crystal	space group	system	theory	remark	result
Ta<sub>2</sub>WMn(1 1 0) slab	#123	6.6 Å thick layer	r2SCAN meta-GGA	-	net magnetization 0.56 μ_B/atom
FeAlGe	#107	substitutional tin impurity at the germanium site (SnGe), site fraction 1/9	GGA-PBEsol	-	density of states within about 0.4 eV of the Fermi energy 0.327 states/eV per atom; spin polarisation of the electronic states near the Fermi level 18.14 %; net spin magnetic moment per cell 8.921 μB; highest spin moment of any atom 1.142 μB
NbCoAl(1 0 0) slab	#62	12.1 Å thick layer	N12	doubtful: it includes the strain energy of another functional's geometry	surface energy per unit area 2.62 J m-2
BaInTeO<sub>6</sub>	#149	-	DFT-LDA	-	density of states within about 0.2 eV of the Fermi energy 1.070 states/eV per atom
Ir<sub>5</sub>Al<sub>6</sub>	#12	substitutional tin impurity at the aluminum site (SnAl) (12-fold site), site fraction 1/18	r2SCAN meta-GGA	-	cell parameter a 7.244 Å; b 12.78 Å; unit-cell edge length c 4.236 Å; avg. dopant–NN distance (12 neighbors) 2.836 Å; per-atom volume change ΔV/V<sub>0</sub> 1.364 %
ordered Mg<sub>0.5</sub>Zn<sub>0.5</sub>S(1 1 0) slab	#122	5.9 Å thick layer	HSE06 hybrid DFT	-	surface energy per unit area 0.57 J m-2
Mg<sub>2</sub>InN	#166	neutral magnesium-on-indium antisite defect (MgIn), 28 atoms/cell	DFT-LDA	-	density of states within about 0.4 eV of the Fermi energy 0.247 states/eV per atom
SrAgAl<sub>2</sub>Si(0 1 0) slab	#44	10.9 Å thick layer	HSE12s	-	density of states within about 0.2 eV of the Fermi energy 0.330 states/eV per atom
PbCo<sub>2</sub>F<sub>6</sub>	#162	neutral lead self-interstitial (Pb<sub>i</sub>), 27 atoms/cell	GGA-PBEsol	doubtful	computed E<sub>LUMO</sub> − E<sub>HOMO</sub> 0.076 eV
Hf3GaN	Cmcm	(110) surface, 12.7 Å film	GGA-PBEsol	-	density of states within about 0.2 eV of the Fermi energy 0.724 states/eV per atom
ordered In<sub>0.25</sub>Ga<sub>0.75</sub>P<sub>0.25</sub>As<sub>0.75</sub>	#1	substitutional lead impurity at the gallium site (PbGa) (next to 3 As and 1 P), site fraction 1/12	PET-OMat-S (machine-learned potential)	-	energy of substitution 1.33 eV
AuInTe<sub>2</sub>(1 0 0) slab	#4	20.5 Å thick layer	optB88-vdW	doubtful: it includes the strain energy of another functional's geometry	surface energy per unit area 0.19 J m-2
BeZn<sub>3</sub>S<sub>4</sub>	#215	-	AM05+U	-	bulk elastic modulus 81 GPa
Zr<sub>6</sub>ZnBi<sub>2</sub>	#189	-	PET-OMAD-S (machine-learned potential)	-	bulk elastic modulus 98 GPa
Pd2AuZn6	P-62m	-	GGA-PBEsol	-	lowest zone-center optical phonon frequency (negative if imaginary) 22.16 cm-1
ScNi<sub>8</sub>P<sub>2</sub>(0 0 1) slab	#12	13.4 Å thick layer	r2SCAN meta-GGA	-	average nearest-neighbor distance ⟨d<sub>NN</sub>⟩ 2.204 Å; slab thickness d between the centres of the outermost atoms 11.70 Å; minimum atomic pair distance r<sub>min</sub> 2.118 Å